[PBEsol] hexagonal Mn2AlAs3 [P-6m2], under an applied pressure of 3 GPa: volumetric change = -3.485 %
[PBEsol] tetragonal ZrSnS4 [P-4m2], under an applied pressure of 1 GPa: volumetric change = -1.261 %
[PBE+D3(BJ)] trigonal InGaSeS [P3m1], under an applied pressure of 3 GPa: volumetric change = -7.312 %
[rev-vdW-DF2] CrPCl [P-6m2], at 6 GPa: volumetric change = -12.93 %
[rev-vdW-DF2] MoVP2I2 [P-6m2], at 1 GPa: volumetric change = -3.063 %
[r²SCAN] Nb5CN4 [R-3m], at 5 GPa: volumetric change = -1.545 %
[r²SCAN] PbAl2ZrO6 [I-42m], at 5 GPa: volumetric change = -2.319 %
[PBEsol] rhombohedral Co2PdNi2 [R-3m], under an applied pressure of 5 GPa: volumetric change = -2.144 %
[PBEsol] In4P2AsSb [P-4m2], at 8 GPa: volumetric change = -10.47 %
[rev-vdW-DF2] trigonal Ge2Ga2Se5 [P-3m1], under an applied pressure of 2 GPa: volumetric change = -4.043 %
[PBE] Hf5SiN8 [I-4], at 4 GPa: volumetric change = -3.136 %
[PBEsol] rhombohedral MgCdSn2O6 [R3], under an applied pressure of 5 GPa: volumetric change = -3.276 %
[PBEsol] tetragonal AsGa2AlN4 [P-4m2], under an applied pressure of 9 GPa: volumetric change = -4.878 %
[PBE] rhombohedral AgCu2Al [R-3m], under an applied pressure of 16 GPa: volumetric change = -9.683 %
[PBEsol] tetragonal La2RuAlO6 [P4/mmm], under an applied pressure of 1.5 GPa: volumetric change = -0.698 %
[r²SCAN] rhombohedral Zr2Nb3C2N3 [R3m], under an applied pressure of 6 GPa: volumetric change = -2.042 %
[PBEsol] tetragonal GdCoAgB2 [I-4m2], under an applied pressure of 16 GPa: volumetric change = -7.840 %
[PBE] Mg3Zn2O5 [I4/mmm], at 5 GPa: volumetric change = -2.936 %
[PBE] rhombohedral Li2TaNbO6 [R-3], under an applied pressure of 6 GPa: volumetric change = -3.802 %
[PBEsol] rhombohedral MgInAlO4 [R3m], under an applied pressure of 2 GPa: volumetric change = -1.160 %
[rev-vdW-DF2] rhombohedral InPbS [R-3m], under an applied pressure of 1 GPa: volumetric change = -3.033 %
[PBE] rhombohedral Al2PBr [R-3m], under an applied pressure of 1.5 GPa: volumetric change = -2.933 %
[PBEsol] ilmenite-type SnMnO3 [R-3], under an applied pressure of 5 GPa: volumetric change = -3.007 %
[PBE] YNdO3 [P3m1], at 2 GPa: volumetric change = -1.566 %
[PBEsol] Zr2Ag [I4/mmm], at 1.5 GPa: volumetric change = -1.323 %
[PBE] tetragonal Rb6BiAs [P4/mmm], under an applied pressure of 6 GPa: volumetric change = -25.79 %
[PBE] WC-type MoC, under an applied pressure of 3 GPa: volumetric change = -0.848 %
[PBE] trigonal CdHgZn2S4 [P3m1], under an applied pressure of 8 GPa: volumetric change = -10.35 %
[LDA] tetragonal NaBiTi2O6 [P4mm], under an applied pressure of 4 GPa: volumetric change = -3.119 %
[PBE] tetragonal MgSnSTe [P4/mmm], under an applied pressure of 1 GPa: volumetric change = -1.928 %
[LDA] HgZnS2 [P3m1], at 2 GPa: volumetric change = -2.579 %
[PBEsol] tetragonal CrFeHgZn [P4mm], under an applied pressure of 2 GPa (remark: not the ground state): volumetric change = -1.570 %